First-principles data

Calculations on stillwellite-type PrGeBO₅ [P3₁] with r2SCAN yield a minimum B–O interatomic distance of 1.45 Å, a minimum Ge–O interatomic distance of 1.72 Å and a minimum Pr–O interatomic distance of 2.40 Å.

Calculations on La2Ti2SiO9 [C2/m] with r2SCAN yield a minimum Si–O interatomic distance of 1.59 Å, a minimum Ti–O interatomic distance of 1.88 Å and a minimum La–O interatomic distance of 2.27 Å.

Calculations on BaBOF₃ [P2₁/c] with r2SCAN yield a minimum B–O interatomic distance of 1.42 Å, a minimum B–F interatomic distance of 1.44 Å and a minimum Ba–F interatomic distance of 2.66 Å.

With r2SCAN, we obtain for Sr₃Lu₄O₉ [R32] a minimum Lu–O interatomic distance of 2.15 Å and a minimum Sr–O interatomic distance of 2.44 Å.

With r2SCAN, we obtain for B₂CS [I4̄2d] a minimum B–C interatomic distance of 1.65 Å and a minimum B–S interatomic distance of 1.96 Å.

With r2SCAN+rVV10, we obtain for gamma-PdCl2 [P21/c] a minimum Pd–Cl interatomic distance of 2.31 Å.

With r2SCAN, we obtain for CuAlSnS₄ [Imma] a minimum Cu–S interatomic distance of 2.30 Å, a minimum Al–S interatomic distance of 2.44 Å and a minimum Sn–S interatomic distance of 2.54 Å.

Calculations on bridgmanite (MgSiO₃) [Pnma] with r2SCAN yield a minimum Si–O interatomic distance of 1.78 Å and a minimum Mg–O interatomic distance of 2.02 Å.

Calculations on Ge₅Te₄Se [I4/mmm] with r2SCAN+rVV10 yield a minimum Ge–Se interatomic distance of 2.80 Å and a minimum Ge–Te interatomic distance of 2.92 Å.

Calculations on BaY₆Si₃B₆O₂₄F₂ [P3m1] with r2SCAN yield a minimum B–O interatomic distance of 1.42 Å, a minimum Si–O interatomic distance of 1.60 Å, a minimum Y–O interatomic distance of 2.26 Å, a minimum Y–F interatomic distance of 2.37 Å and a minimum Ba–O interatomic distance of 2.79 Å.

With r2SCAN+rVV10, we obtain for In3AsSe3 [Pmn21] a minimum In–Se interatomic distance of 2.52 Å and a minimum In–As interatomic distance of 2.60 Å.

With r2SCAN, we obtain for TiGeO₄ [I4̄m2] a minimum Ge–O interatomic distance of 1.89 Å and a minimum Ti–O interatomic distance of 1.92 Å.

With r2SCAN, we obtain for Sr₂ScTaO₆ [C2/m] a minimum Ta–O interatomic distance of 1.99 Å, a minimum Sc–O interatomic distance of 2.09 Å and a minimum Sr–O interatomic distance of 2.52 Å.

With r2SCAN+U, we obtain for NaVO₂ [C2/m] a minimum V–O interatomic distance of 2.02 Å and a minimum Na–O interatomic distance of 2.35 Å.

Calculations on beta-V₃S with r2SCAN yield a minimum V–S interatomic distance of 2.35 Å.

With r2SCAN+rVV10, we obtain for Sn3GeTe4 [R3m] a minimum Ge–Te interatomic distance of 2.84 Å and a minimum Sn–Te interatomic distance of 3.05 Å.

Calculations on Ba₂YAuO₆ [Fm3̄m] with r2SCAN yield a minimum Au–O interatomic distance of 2.00 Å, a minimum Y–O interatomic distance of 2.20 Å and a minimum Ba–O interatomic distance of 2.97 Å.

With r2SCAN, we obtain for Ca₃Cu₂O₄Cl₂ [I4/mmm] a minimum Cu–O interatomic distance of 1.92 Å, a minimum Ca–O interatomic distance of 2.46 Å and a minimum Cu–Cl interatomic distance of 2.79 Å.

Calculations on Ag₂HgGeTeSe₃ [Cm] with r2SCAN+rVV10 yield a minimum Ge–Se interatomic distance of 2.36 Å, a minimum Ag–Se interatomic distance of 2.59 Å, a minimum Ge–Te interatomic distance of 2.61 Å and a minimum Hg–Se interatomic distance of 2.72 Å.

With r2SCAN+rVV10, we obtain for BaO [P6₃/mmc] a minimum Ba–O interatomic distance of 2.61 Å.

Calculations on Mn2CrSe6 [C2/m] with r2SCAN+rVV10 yield a minimum Mn–Se interatomic distance of 2.46 Å and a minimum Cr–Se interatomic distance of 2.50 Å.

With r2SCAN, we obtain for LiCl·H₂O [Cmcm] a minimum O–H interatomic distance of 0.98 Å, a minimum Li–O interatomic distance of 2.00 Å and a minimum H–Cl interatomic distance of 2.21 Å.

Calculations on Ba₃SnO₅ [I4/mcm] with r2SCAN yield a minimum Sn–O interatomic distance of 1.95 Å and a minimum Ba–O interatomic distance of 2.59 Å.

Calculations on fergusonite NdNbO₄ with r2SCAN yield a minimum Nb–O interatomic distance of 1.85 Å and a minimum Nd–O interatomic distance of 2.42 Å.